We ran LC-ωPBE-D3(BJ)/SMD//B3LYP-D4 on the wet-etch step in which aqueous H2PO4⁻ breaks the Si-O bond of the SiO2 cluster model Si(OSiH3)(OH)2-OH (with 3 extra explicit water molecules and 1 M etchant, via an associative route) (remark: this method missed its lab check) and found that its Gibbs free energy of activation ΔG‡ at 25 °C for the greatest climb from the reactants or any previously reached minimum is 48.7 kJ mol⁻¹ and its log10 of the per-bond transition state theory rate in s⁻¹ at 25 °C in 1 M etchant is 4.3.